DFT results

Calculations on a defect pair of O at an interstitial site and a Pt substitutional in silicon (charge +1, spin 1/2, about Cs symmetry, nucleus: Si with 4 Si at 2.35 to 2.37 Å, 5.89 Å from the atom with the most spin, mean of 2 alike) with DD-PBE0 on HSE06 geometries (remark: probably depends on the cell's size) yield a net unpaired spin inside the atomic Voronoi polyhedron of 0.012 electrons.
Calculations on a substitutional Mn impurity at the Si site in beta-silicon nitride (charge -2, spin 5/2, about Cs symmetry, nucleus: Si with 4 N at 1.64 to 1.75 Å, 2.94 Å from the atom with the most spin, mean of 3 alike) with DD-PBE0 on HSE06 geometries yield a net unpaired spin inside the atomic Voronoi polyhedron of 0.016 electrons.
Calculations on B on C's site next to interstitial C in 4H-SiC [P63mc] (4H polytype, charge 0, spin 1/2, on the quasi-cubic site of C, about Cs symmetry, nucleus: Si with 4 C at 1.91 to 1.94 Å, 2.49 Å from the atom with the most spin) with HSE06 (remark: this charge is never the stable one) yield a net unpaired spin inside the atomic Voronoi polyhedron of 0.033 electrons, a net s-electron spin within the atom's projector augmented-wave sphere of -0.001 electrons, a PAW-sphere p spin population of the atom of 0.004 electrons and a d-orbital spin population in the atom's PAW sphere of 0.009 electrons.
Calculations on a defect pair of a substitutional N impurity at the O site and a substitutional F impurity at the O site in m-hafnium dioxide (charge -1, spin 1/2, on the O site with 4 Hf at a mean 2.20 Å and the O site with 3 Hf at a mean 2.08 Å, about C1 symmetry, nucleus: Hf with 7 O at 2.04 to 2.24 Å, 3.53 Å from the atom with the most spin) with HSE06 yield a net unpaired spin inside the atomic Voronoi polyhedron of 0.011 electrons and a d-orbital spin population in the atom's PAW sphere of 0.010 electrons.